At the DFT (r2SCAN) level, Lu-doped InGaZnO4 (R3m, 11.1% of Zn sites substituted, 1.4×10²¹ cm⁻³) (Ga and Zn each in their own layers, supercell of neutral dopants, lattice constants from undoped r2SCAN, m dopant site) (remark: not checked against measurements; the cell's shape limits the site symmetry) shows a mean nearest-neighbour distance of lutetium of 2.078 Å, a min. NN distance of Lu of 2.073 Å, a largest distance from Lu to a nearest neighbor of 2.080 Å, a Lu displacement from the substitutional site of 0.04 Å and a ⟨dNN⟩ of the replaced atom in the pure host of 1.987 Å.